{"compound": "Sn5Ge4Si3", "space_group": "No. 6", "method": "DFT (LDA)", "computed electronic gap between occupied and empty levels [eV]": 0.000}
{"compound": "PbCa2I6", "space_group": "No. 162", "system": "neutral H at an interstitial site, 27-atom supercell", "method": "HSE06+SOC", "computed electronic gap between occupied and empty levels [eV]": 1.956, "total spin moment ms of the cell [μB]": 0.985, "maximum spin magnetic moment on a single atom [μB]": 0.248, "magnitude of the largest atomic orbital magnetic moment [μB]": 0.006}
{"compound": "Sn3S2Se4", "space_group": "No. 164", "system": "Cl incorporated on the S sublattice, site fraction 1/8", "method": "r²SCAN+D3(BJ)", "computed electronic gap between occupied and empty levels [eV]": 0.000}
{"compound": "Hg3Cd4Te7", "space_group": "No. 1", "method": "DFT (PBEsol)", "computed electronic gap between occupied and empty levels [eV]": 0.000}
{"compound": "ordered Sn0.25Si0.25Ge0.5", "space_group": "No. 26", "system": "Al incorporated on the Sn sublattice (site 2 of 2), site fraction 1/8", "method": "r²SCAN+rVV10", "computed electronic gap between occupied and empty levels [eV]": 0.000}
{"compound": "Zn4RhSc", "space_group": "No. 216", "system": "neutral missing Rh atom, 24-atom supercell", "method": "DD-r²SCANH", "computed electronic gap between occupied and empty levels [eV]": 0.000}
{"compound": "Cu2Te2O5Cl2", "space_group": "No. 81", "system": "S incorporated on the Cl sublattice, site fraction 1/8", "method": "DFT (PBEsol)", "remark": "not the ground state", "computed electronic gap between occupied and empty levels [eV]": 0.070}
{"compound": "Si8CGe7", "space_group": "Cm", "system": "B substituting for Si (site 6 of 6), 1 in 24", "method": "DFT (LDA)", "computed electronic gap between occupied and empty levels [eV]": 0.000}